vacant O site near the interface of the HfO2/SiO2 stack on the (001) face of Si, 0.3 Å into the Si from interface 1, the upper (001) face of Si against SiO2, total charge 0, reaction: among the atoms of Si-Si + HCl, a step that breaks Si-Si, Hf-Cl and O-H and forms Si-H, Si-Cl and Si-H | HISS (remark: one path at one site in one model; an end point may not be fully relaxed; not checked against measurements) | energy change from the isolated neutral site and gaseous HCl to the initial state -0.93 eV
ordinary Si-O bond in the near-interface region of a-SiO2 on a-InGaZnO4, model 2, 2.1 Å into the amorphous SiO2 from interface 1, total charge 0, reaction: Si-O + HCl → Si-Cl + H-O | r²SCAN (remark: one path at one site in one model; may include a change elsewhere in the stack; not checked against measurements) | energy change from the isolated neutral site and gaseous HCl to the initial state 0.87 eV | ETS − E(site⁰) − E(HCl, gas) 2.41 eV | final-state energy relative to the isolated neutral site and gas-phase HCl 2.14 eV